r2SCAN meta-GGA predicts that the O-O pair (O_N–O_N) in hexagonal boron nitride (at the measured lattice, charge 0, C1 symmetry, atom: the defect's O with the shorter distance to its nearest B, with 2 B as neighbours) has a bond angle θ(B-O-B) of 113 deg.